Computed values

ωB97M(2)//PBE0-D3(BJ) gives the gas-phase reaction MnCp(CO)2(N2) → MnCp(CO)2 + N2 (remark: this method missed its lab check; far from the other functionals; a ground state's spin is unsure) a bond dissociation enthalpy at 298 K of 187.3 kJ mol⁻¹. HSE06 at r2SCAN's lattice gives an interstitial nitrogen atom in cubic diamond (C) (charge +1, C2 but nearly C2v symmetry) a minimum N-C bond distance at the defect site of 1.254 Å. r2SCAN+rVV10//rev-vdW-DF2 predicts that Si-Si bond scission in adsorbed Si2 to give 2 Si* on Mo(110) (remark: the same calculation in rev-vdW-DF2 missed its lab check; the saddle is mainly another motion than the bond's breaking) has an energy barrier for the surface reaction from the adsorbed initial state of 0.83 eV. HISS predicts that a Si dangling bond (backed by two Si and one Ge) with added H near the interface of HfO2/SiO2 on Si0.5Ge0.5(001) strained to Si (0.6 Å into the Si0.5Ge0.5 from interface 4, the lower (001) face of Si0.5Ge0.5 against SiO2) (remark: one site in one model; a lower structure may be missing; the same calculation in HSE06 missed its lab check) has an Eb(H) at constant q = 0 (vs. free H atom, Eb > 0 means bound) of 3.38 eV, a binding energy relative to an isolated H atom (positive if bound) with the Fermi level at the valence band maximum of Si0.5Ge0.5 of 3.38 eV, a binding energy with respect to free atomic hydrogen for a mid-gap Fermi level in Si0.5Ge0.5 (positive means favourable) of 3.38 eV and a binding energy relative to an isolated H atom with the Fermi level at the conduction band minimum of Si0.5Ge0.5 (positive = bound) of 2.99 eV.